First-principles data

When the Σ5(210) symmetric tilt grain boundary of Cu with segregated B and Ta is calculated with VASP (PBEsol), the grain boundary energy per unit area is -0.871 J/m^2, the work of separation (WoS) is 3.77 J/m^2 and the GB excess volume is 0.910 Å.

When Ti Σ7(21-30) with Pt is calculated with DFT (PBE), the grain boundary energy per unit area is 0.386 J/m^2, the ΔE_seg is -0.558 eV per solute, the segregation energy of the most weakly bound segregant is -0.558 eV and the GB excess volume is 0.486 Å.

We ran our DFT code (PBE) on Au Σ5(310) GB + 2C and found that its grain boundary energy per unit area is -1.91 J/m^2, its work of separation (WoS) is 0.954 J/m^2 and its GB excess volume is 1.04 Å.

When the Σ5(310) symmetric tilt grain boundary of Al with segregated Co and Y is calculated with DFT (PBE), the grain boundary energy per unit area is -0.875 J/m^2, the ΔE_seg is -1.07 eV per solute, the segregation energy of the most weakly bound segregant is -0.738 eV and the GB excess volume is 1.42 Å.

When Ta Σ5(310) GB + 2Si is calculated with our DFT code (PBE), the grain boundary energy per unit area is -0.959 J/m^2, the embrittling energy is -0.893 eV per solute and the GB excess volume is 0.810 Å.

We ran our DFT code (PBE) on Co Σ5(210) GB + 2B and found that its grain boundary energy per unit area is -0.403 J/m^2, its ΔE_seg is -1.52 eV per solute and its GB excess volume is 0.458 Å.

We ran VASP (PBEsol) on the Σ11(113) GB in Pd with two segregated Zr atoms and found that its grain boundary energy per unit area is 0.341 J/m^2, its embrittling energy is -0.225 eV per solute and its GB excess volume is 1.10 Å.

When Zr Σ7(213̄0) grain boundary with Au and Pd solutes is calculated with DFT (PBE), the grain boundary energy per unit area is -0.047 J/m^2, the ΔE_seg is -0.849 eV per solute, the segregation energy of the most weakly bound segregant is -0.879 eV and the GB excess volume is 0.770 Å.